DFT results

Crystal  System  Method  Remark  Harmonic vibrational frequency (intensity-weighted average) [cm⁻¹]
α-cristobalite SiO2(101) with 4.9 single silanols per nm²  band of the Si-O stretch of OH bonded to Si (mixed with the bend of OH bonded to Si; motion of the slab's own bonds; the lower in wavenumber of 2 such; 2 modes per cell) at the reacting site before the step O-SiMe3* + SiH2(NEt2)2 → O-SiH2(NEt2)* + SiMe3(NEt2) (earlier: SiMe3(NMe2) binds at O-H and loses NMe2 as HNMe2), 1.6 nm² cell  rev-vdW-DF2  such values missed their lab check in r2SCAN+rVV10  876